When CdNbPd2 [No. 123] is calculated with r2SCAN meta-GGA, the lowest zone-centre optic mode frequency (negative when imaginary) is 97.78 cm⁻¹.